Computed values

Task: estimate the r2SCAN+rVV10 result for In2S3 bilayer of the α-In2Se3 type, fourfold side down over fourfold side up, going from AcBbA BcCaB to AcBbA CaAbC stacking by sliding (at 1 GPa vertical pressure, sites listed from the bottom up, capitals for anions) (remark: not checked against measurements; a layer's own planes slip at some shifts, so it may keep its form only by symmetry; a change to the β form may be easier than sliding).
Answer: sliding barrier ΔE 31.06 meV per unit cell and sliding barrier per area ΔE/A 2.398 meV/Å²

Q: What does r2SCAN+rVV10 give for an antiparallel bilayer of GaSe-type InS on ZrSe2 sliding from AbC AccA to AbC BaaB stacking (stacking order: bottom → top, anions: uppercase, in-plane lattices: strained to match) (remark: not checked against measurements)?
A: The sliding barrier height leaving AbC AccA stacking is 21.70 meV per unit cell, the areal sliding barrier from AbC AccA stacking is 1.713 meV/Å², the sliding barrier per unit cell out of AbC BaaB stacking is 9.21 meV per unit cell and the τ_max out of AbC AccA stacking is 344 MPa.